First-principles data

compound  case  theory  remark  relative enthalpy ΔH at 298 K (isolated reactants taken as zero) [kJ/mol]
an intermediate of the gas-phase ligand exchange Ru(EtCp)(dmpd) + AlH3 → RuH(dmpd) + AlH2(EtCp)  singlet, with both the old and the new bonds; dmpd: 2,4-dimethylpentadienyl  ωB97M-V//ωB97X-D3(BJ)  not checked against measurements  -50.3
post-reaction complex for the gas-phase silyl transfer Rh(CH2CHCH2)3 + Si2H6 → Rh(CH2CHCH2)2(SiH3) + SiH3CH2CHCH2  singlet  PW6B95-D3(BJ)//ωB97X-D3(BJ)  not checked against measurements  -70.7
an intermediate of the gas-phase ligand exchange WH2Cp2 + AlH3 → WH3Cp + AlH2Cp  singlet, with both the old and the new bonds  r2SCAN-D4//ωB97X-D3(BJ)  not checked against measurements; strong spin-orbit coupling is left out  -19.4
pre-reaction complex of the gas-phase oxidative addition PtCl2(CO) + CH3CH2I → Pt(C2H5)Cl2I(CO)  singlet  PW6B95-D3(BJ)//ωB97X-D3(BJ)  not checked against measurements  -128.1